We ran DFT (r2SCAN) on interstitial P diffusion in polar orthorhombic HfO2 (-1 charge state) and found that its migration barrier (along [1 0 0]) is 0.67 eV, its upper bound on the migration barrier (within the (0 1 0) plane) is 1.30 eV and its upper bound on the migration barrier (in all three dimensions) is 2.02 eV.
We ran DFT (r2SCAN) on N migration by the vacancy mechanism in SiC (space group F-43m) (3C, on C's site, paired with a vacancy of C, charge +1) and found that its migration barrier (in all three dimensions) is 4.05 eV and its top of the highest hop in which the guest moves is 3.62 eV.
When Zr migration by the interstitial mechanism in GaN (space group P63mc) (wurtzite, charge +4) is calculated with hybrid DFT (HSE06) (remark: In r2SCAN a form with the displaced host atom further from the guest, or the host further rearranged, lies up to 0.2 eV below the lowest compact form), the migration barrier (within the (0 0 1) plane) is 1.50 eV.
We ran hybrid DFT (HSE06) on interstitial Ge diffusion in diamond-cubic Si (neutral) and found that its migration barrier (in all three dimensions) is 0.56 eV.
We ran DFT (r2SCAN) on interstitial Zr diffusion in zinc-blende CdTe (+2 charge state, unpaired electrons: 2) (remark: The search reached its limit of time before it had tried every likely hop, so a lower path is likelier than usual; If the spin changes on the way, to 0 unpaired electrons, the barrier in r2SCAN could be as low as 0.86 eV) and found that its migration barrier (in all three dimensions) is 1.17 eV.
We ran DFT (r2SCAN) on diffusion of the C(O)-V(O) complex in α-quartz GeO2 (-2 charge state) and found that its migration barrier (along [0 0 1]) is 2.76 eV, its top of the highest hop in which the guest moves is 2.54 eV and its upper bound on the migration barrier (in all three dimensions) is 3.38 eV.
We ran r2SCAN on a learned potential's paths on migration of the N vacancy in Ta4N5 (space group I4/m, #87) (path: the easiest) and found that its migration barrier is 3.54 eV.
When interstitial Cl diffusion in anatase TiO2 (+1 charge state) is calculated with CCSD(T) embedded in RPA+ (remark: this method missed its lab check), the migration barrier (within the (0 0 1) plane) is 1.11 eV.
We ran CCSD(T) embedded in RPA+ on Fe migration by the interstitial mechanism in Sc2O3 (bixbyite, charge +3, unpaired electrons: 5) (remark: this method missed its lab check) and found that its migration barrier (in all three dimensions) is 1.76 eV.
We ran RPA+ on r2SCAN's orbitals on diffusion of the S(O)-V(O) complex in hexagonal La2O3 (neutral) (remark: At the highest saddle the closed shell isn't the lowest electronic state; In r2SCAN a state with 2 unpaired electrons is lower at the lowest form or the saddle, and no path was calculated in it; r2SCAN's gap at that k-point is only 0.32 eV in one structure, and the RPA is unsure at small gaps; this method missed its lab check) and found that its migration barrier (within the (0 0 1) plane) is 3.40 eV.
We ran DFT (r2SCAN) on interstitial B diffusion in fluorite-type CaF2 (+3 charge state) (remark: 1 of the search's elastic bands or relaxations gave no result, which could hide a lower path) and found that its migration barrier (in all three dimensions) is 0.83 eV.
When migration of the Be vacancy in bromellite (BeO) (ion charge: 2, path: the easiest) is calculated with r2SCAN on a learned potential's paths, the migration barrier is 1.39 eV.